1. Cl solute at the Σ5(210)[001] STGB in fcc Ir, Ir substitutional site, 1.1 Å off the boundary plane, 1 solute/0.83 nm²: r2SCAN meta-GGA (remark: this method missed its lab check) segregation energy from a substitutional site in bulk Ir (negative if bound) -1.90 eV